Calculated properties

the reaction Ru(cyclo[CCHCHCHCH])* → Ru* + cyclo[CCHCHCHCH]* on Al/Ru-terminated RuAl(110) was studied in harmonic transition-state theory on r2SCAN+rVV10//rev-vdW-DF2 (remark: the same calculation in rev-vdW-DF2 missed its lab check on barriers; an adsorbate's ring lies on the surface, and has nearly left its metal; no saddle, and the path may rise further; the slab's lower magnetic state isn't used), where its log10 of the forward rate constant in s⁻¹ (200 °C) equals -4.2, its log10 of the forward rate constant in s⁻¹ (300 °C) equals -1.1 and its log10 of the forward rate constant in s⁻¹ (400 °C) equals 1.0. the reaction RhCl(CO)* → RhCl* + CO* on Rh(211) precovered with 5.6 CO per nm² (1.07 nm² cell) was studied in harmonic transition-state theory on r2SCAN+rVV10//rev-vdW-DF2 (remark: the same calculation in rev-vdW-DF2 missed its lab check on clean surfaces' barriers; an adsorbed state may be short-lived; the saddle has no imaginary mode on a rigid slab; the saddle is mainly another motion than the bond's breaking; the slab's lower magnetic state isn't used), where its log10 of the forward rate constant in s⁻¹ (200 °C) equals 11.0, its log10 of the forward rate constant in s⁻¹ (300 °C) equals 11.2 and its log10 of the forward rate constant in s⁻¹ (400 °C) equals 11.3.